β-Y₂Si₂O₇, [001] axis strained uniaxially by +0.8%
functional: PBE
energy relative to the unstrained structure: 0.278 meV/atom
uniaxial stress (+ tensile, − compressive): 0.963 GPa

rock salt MgS, under biaxial strain of -2% in the (001) plane
functional: LDA
reciprocal of the direction-averaged inverse hole effective mass: 0.471 m_0
energy relative to the unstrained structure: 8.532 meV/atom
direction-averaged in-plane stress σip (positive for tension): -4.232 GPa

Ga1 In1 O3 (C2/m)
functional: r2SCAN
average first-shell bond length around the O site: 2.069 Å

Ir1 V3 (Pm-3n), lattice parameters set to Ti₃Ir values
functional: PBEsol
remark: doubtful
electronic DOS in a window of about ±0.2 eV centered on the Fermi energy: 0.755 states/eV per atom